compound; symmetry; case; theory; remark; result; experiment
ordered AlAs0.5Sb0.5; F-43m; -; MACE-MPA-0 (machine-learned potential); -; formation energy -0.29 eV/atom; -
Nb6HgSn; Pm-3; -; DFT (PBE); -; volume 18.7 Å³/atom; -
Mo4S5Se3; P3m1; -2% biaxial strain in the (0001) plane; GFN1-xTB (tight binding); doubtful: it relaxed to a cell whose proportions differ from the given one's by over 8%; volume 18.1 Å³/atom; -
Sb2Te3 (diantimony tritelluride); -; sheet; DFT (LDA); -; electron affinity 4.52 eV; -
cubic tungstia; -; -1% (110) biaxial strain; PBE0@PBE; -; computed band gap 2.77 eV; unstrained WO3 (phase not stated): band gap 2.7 eV (indirect, approximate)
Ti2ZrMoC4; P2/m; -; DFT (PBE); -; density of states within about 0.2 eV of the Fermi level 0.388 states/eV per atom; -
ordered Zn0.5Cd0.5Te; P-4m2; +2.4% (001) biaxial strain; DFT (LDA); -; lowest optical phonon at the zone centre (negative if imaginary) 46.42 cm⁻¹; -
Co3IrSi4; R3; -; SevenNet-l3i5 (machine-learned potential); -; elastic constant C44 62.58 GPa; -